Computed values

Crystal & Symmetry & Case & Theory & Remark & Result & lab value \\
\hline
tetragonal Ti2PdIn & P4/mmm, No. 123 & - & SevenNet-l3i5 (machine-learned potential) & without LO-TO splitting & highest Γ-point phonon frequency 224 cm⁻¹ & - \\
tetragonal HfTa2Nb3C6 & P4mm, No. 99 & - & SCAN+rVV10 & - & theoretical VBM–CBM gap 0.00 eV & - \\
B1 ZnO & - & - & HSE06+D3(BJ) & - & theoretical VBM–CBM gap 2.87 eV & ZnO (P63mc): band gap = 3.44 eV \\
Sr2MnO2Cl2 & I4/mmm & +1.6% uniaxial strain along [001], other dimensions held & DFT-r2SCAN & without LO-TO splitting & highest Γ-point phonon frequency 491 cm⁻¹ & - \\